DFT results

## Nb14WZn [P4/mmm], neutral Zn-on-Nb antisite (site 2 of 5), 32-atom cell, from the pure elements
r2SCAN+SOC results
remark: doubtful: it includes the strain energy of another functional's geometry
formation enthalpy: -0.17 eV